Calculated properties

When K3ScF6 (#14) is calculated with r2SCAN, the hole mass (at 2° from the normal to the ab plane) is 19 m_e and the hole mass (along b) is 26 m_e. When RbKMnO4 (#62) is calculated with r2SCAN+U, the hole mass (along b) is 3.0 m_e, the hole mass (along c) is 12 m_e and the hole mass (along a) is 15 m_e. When C26H30Co2N16O6 (#2) is calculated with r2SCAN+rVV10, the hole mass (along a) is 6.4 m_e. When Rb2SrCl6 (#12) is calculated with r2SCAN+rVV10, the hole mass (along b) is 5.7 m_e, the hole mass (at 2° from a) is 7.5 m_e and the hole mass (at 2° from the normal to the ab plane) is 26 m_e. When (SOF3)(AsF6) (#62) is calculated with r2SCAN+rVV10, the hole mass (along a) is 11 m_e and the hole mass (along b) is 37 m_e. When ZrTaN3 (#62) is calculated with r2SCAN, the hole mass (along c) is 0.37 m_e, the hole mass (along a) is 0.46 m_e and the hole mass (along b) is 1.4 m_e. We ran r2SCAN on NaBi3O4Br2 (Amm2) and found that its hole mass (along b) is 1.2 m_e, its hole mass (along c) is 2.9 m_e and its hole mass (along a) is 4.6 m_e. When C3H5KN4O3S (#14) is calculated with r2SCAN+rVV10, the hole mass (along b) is 9.4 m_e and the hole mass (along c) is 12 m_e. We ran r2SCAN on MgPd2F8 (C2/m) and found that its hole mass (along b) is 3.8 m_e, its hole mass (along a) is 4.2 m_e and its hole mass (normal to the ab plane) is 12 m_e. When K2CeAs2O6 (P-3m1) is calculated with r2SCAN, the hole mass (in the ab plane) is 3.8 m_e and the hole mass (along c) is 2.2 m_e. We ran r2SCAN+rVV10 on C4H5F2NO2 (#14) and found that its hole mass (along b) is 4.3 m_e and its hole mass (along c) is 31 m_e. When LiAg2CuCl4 (#31) is calculated with r2SCAN, the hole mass (along b) is 6.0 m_e, the hole mass (along c) is 11 m_e and the hole mass (along a) is 19 m_e. When NaSrAs (#189) is calculated with r2SCAN+rVV10, the hole mass (in the ab plane) is 1.6 m_e and the hole mass (along c) is 0.21 m_e. We ran r2SCAN+rVV10 on K3AgZr2Se6 (#12) and found that its hole mass (along b) is 0.57 m_e, its hole mass (at 7° from a) is 0.75 m_e and its hole mass (at 7° from the normal to the ab plane) is 8.8 m_e. We ran r2SCAN+rVV10 on C17H12BrFN2O2 (#2) and found that its hole mass (at 12° from [1−10]) is 1.3 m_e and its hole mass (at 22° from a) is 6.0 m_e. We ran r2SCAN on SrCaPdO3 (C2/m) and found that its hole mass (along b) is 0.64 m_e and its hole mass (along c) is 8.2 m_e. We ran r2SCAN on Ga4O3(BO3)2 (#12) and found that its hole mass (along b) is 4.9 m_e and its hole mass (at 2° from the normal to the ab plane) is 7.1 m_e. We ran r2SCAN on LiInGeO4 (Pnma) and found that its hole mass (along b) is 0.96 m_e, its hole mass (along c) is 6.2 m_e and its hole mass (along a) is 30 m_e. We ran r2SCAN on CaSn2O2(PO4)2 (Fddd) and found that its hole mass (along c) is 3.9 m_e, its hole mass (along a) is 5.4 m_e and its hole mass (along b) is 11 m_e. We ran r2SCAN+rVV10 on Pb3Se2S (#71) and found that its hole mass (along b) is 0.15 m_e, its hole mass (along c) is 0.15 m_e and its hole mass (along a) is 0.16 m_e. We ran r2SCAN+rVV10 on C14H18Cl2CrN2 (#2) and found that its hole mass (at 4° from b) is 29 m_e. When Fr2H2Se (#15) is calculated with r2SCAN+rVV10, the hole mass (at 3° from [10−1]) is 2.0 m_e, the hole mass (along b) is 2.4 m_e and the hole mass (at 3° from [101]) is 2.5 m_e. When AgPbF6 (#2) is calculated with r2SCAN, the hole mass (at 20° from [1−1−1]) is 2.0 m_e, the hole mass (at 14° from b) is 4.5 m_e and the hole mass (at 9° from [101]) is 5.6 m_e. We ran r2SCAN+rVV10 on NaRuCl6 (#166) and found that its hole mass (in the ab plane) is 3.5 m_e and its hole mass (along c) is 3.7 m_e.